Q: What does DFT (r2SCAN) give for NbCuGa (space group P2₁/m, No. 11)?
A: The interband ε2 at 3 eV is 20 and the interband ε2 at 5 eV is 9.9.

Q: What does DFT (r2SCAN) give for MgGa9Al2 (space group P6/mmm)?
A: The interband ε2 at 3 eV is 4.9 and the interband ε2 at 5 eV is 0.99.

Task: estimate the r²SCAN+rVV10 result for SrY₂Se₃ (space group P-3m1, No. 164).
Answer: interband ε2 at 3 eV 0.71 and interband ε2 at 5 eV 6.5

Q: What does DFT (r2SCAN) give for NiCu₃ (space group R-3m, No. 166)?
A: The interband ε2 at 0.5 eV is 44, the interband ε2 at 0.75 eV is 39, the interband ε2 at 1 eV is 31, the interband ε2 at 1.25 eV is 26, the interband ε2 at 1.5 eV is 23 and the interband ε2 at 2 eV is 16.